Calculated properties

According to DFT (r2SCAN), neutral N on the Ga site in SrCuGaN in No. 129 (32-atom supercell) has a N(E) within ~0.4 eV of EF of 0.307 states/eV per atom.